{"formula": "isolated neutral Ga–Pb diatomic system", "case": "lowest electronic state found, head-on collision, by centre-of-mass energy", "xc": "scalar-relativistic r²SCAN", "remark": "not checked against measurements; lacks spin-orbit coupling, which matters here", "minimum approach distance at an energy of 1 eV [Å]": 2.004, "minimum approach distance at an energy of 3 eV [Å]": 1.881, "minimum approach distance at an energy of 10 eV [Å]": 1.666, "minimum approach distance at an energy of 30 eV [Å]": 1.430, "minimum approach distance at an energy of 100 eV [Å]": 1.163}
{"formula": "post-reaction complex of the ligand exchange RuF₅ + BH₃ → RuHF₄ + BH₂F in the gas phase", "case": "quartet", "xc": "r²SCAN-D4//ωB97X-D3(BJ)", "remark": "not checked against measurements", "enthalpy relative to the separated reactants at 298 K [kJ mol⁻¹]": -223.9}
{"formula": "fluorinated w-ZnO(101̄0) (11.9 F/nm²)", "case": "ligand transfer F* + SiCl3(CH3) → Cl* + SiFCl2(CH3), which hands Cl to a top Zn atom (originally bonded to 4 F and 1 O), 1.34 nm² cell", "xc": "r²SCAN+rVV10", "remark": "this method missed its lab check on barriers; the surface is metastable, as it has a lower form", "ΔE‡ relative to the adsorbed state [eV]": 0.54, "TS energy relative to separated reactants [eV]": -0.07, "reverse activation barrier relative to the adsorbed products [eV]": 1.00, "overall barrier including desorption (largest rise from any state to a later one) [eV]": 0.54}
{"formula": "bare W(110)", "case": "reaction Ru(dmbd)(CO)3 → Ru(dmbd)(CO)2* + CO* (Ru(dmbd)(CO)3 = tricarbonyl(2,3-dimethylbutadiene)ruthenium), 1.13 nm² cell", "xc": "r²SCAN+rVV10", "Ru–C separation at the saddle point for the bond that breaks [Å]": 2.64, "TS imaginary frequency (lower bound) [cm-1]": 97}
{"formula": "reaction Ru(tmm)(CO)3(g) + 1/4 chd(g) → Ru(s) + 2/3 C6H6(g) + CH3CCH(g) + 3/2 CO2(g)", "case": "chd: 1,3-cyclohexadiene, tmm: trimethylenemethane", "xc": "optB88-vdW//rev-vdW-DF2", "remark": "this method missed its lab check, putting depositions too far uphill", "ΔE_el for the reaction [eV]": 0.20, "ΔG at 200 °C with each gas at 1 bar [eV]": -1.07, "ΔG at 300 °C with each gas at 1 bar [eV]": -1.32, "ΔG at 400 °C with each gas at 1 bar [eV]": -1.57}
{"formula": "clean amorphous Al₂O₃", "case": "surface Al atom (bonded to 3 O, and to Cl of the adsorbate; 0.2 Å below the adsorbate-free surface's top heavy atom) beside reacted HfCl4 (split into Cl3Hf (on Al and O) and Cl (on Al)), coverage 0.90 per nm²", "xc": "r²SCAN ΔSCF on r²SCAN+rVV10 geometries", "remark": "its lab check passed, but had no case like this; one small patch, and a learned potential made the glass; its calibration, in a metal, may not carry over; other products may be lower", "Al 2p3/2 core-level binding energy (CLBE, from the surface's pre-adsorption vacuum level, aligned to one measured peak) [eV]": 80.55}
{"formula": "the gas-phase oxidative addition RhCl(PF3) + HI → RhHClI(PF3)", "xc": "ωB97X-D3(BJ)", "Hirshfeld partial charge on Rh in the reaction product [e]": 0.29}
{"formula": "gas-phase reaction CoCp(CO)2 + HF → CoF(CO)2 + CpH", "xc": "transition-state theory on r²SCAN-D4//PBE0-D3(BJ)", "remark": "not checked against measurements; the saddle lies below the separated products; a ground state's spin is unsure; the products need a change of spin; the barrier from the reactants' complex may be much higher", "log10 k_eff (s⁻¹) per molecule at 100 Pa co-reactant pressure and 200 °C": -10.9, "log10 k_eff (s⁻¹) per molecule at 100 Pa co-reactant pressure and 300 °C": -8.5, "log10 k_eff (s⁻¹) per molecule at 100 Pa co-reactant pressure and 400 °C": -6.8}
{"formula": "reaction MoH2Cp2(g) + 10 NH3(g) → Mo(s) + 10 HCN(g) + 16 H2(g)", "xc": "ωB97M-V with measured sublimation enthalpies", "remark": "this method missed its lab check", "heat of reaction at 298 K (ΔH) [eV]": 16.64}
{"formula": "an extra Cu atom in amorphous ZnSnO3", "case": "charge +1, Fermi level at mid-gap, mean over cells' lowest sites", "xc": "DD-PBE0 on r²SCAN geometries", "remark": "not checked against measurements; a learned potential made the glass", "solution energy relative to a free Cu atom [eV]": -3.62}
{"formula": "m-phase HfO₂ (P21/c) with a carbon content of 3.12% of all cations", "case": "stress-free, one quasi-random Hf31CO64 cell", "xc": "r²SCAN+rVV10", "remark": "not checked against measurements", "average high-frequency dielectric constant ε_∞": 4.50}
{"formula": "substitutional Y on the Ta site in amorphous Ta₂N", "case": "mean over sites", "xc": "r2SCAN meta-GGA", "remark": "not checked against measurements; a learned potential made the glass; only 2 sites gave a value; sites were chosen for an easy hop of the host's atom", "binding energy with an adjacent tantalum vacancy, positive when binding is favorable [eV]": 1.53}